DFT results

When AgAl3As2Te2 (space group P-4m2) is calculated with DFT (r2SCAN), the aa component of the lattice thermal conductivity tensor at 300 K (BTE with r2SCAN force constants) is 3.78 W/(m K), the r2SCAN lattice thermal conductivity κL in the b direction at 300 K from the phonon Boltzmann equation is 3.78 W/(m K), the κL,c(300 K) from DFT (r2SCAN) + phonon BTE is 1.24 W/(m K), the phonon mean-free-path at a normalised accumulated thermal conductivity of 0.5 at 300 K (Peierls–Boltzmann equation, r²SCAN) is 16.3 nm, the lattice contribution to the thermal conductivity at 300 K (directional average, single isotope per element, r2SCAN + BTE) is 2.95 W/(m K) and the relative weight of four-phonon processes in the scattering of heat-conducting phonons at 300 K (r2SCAN Boltzmann transport) is 20.0 %.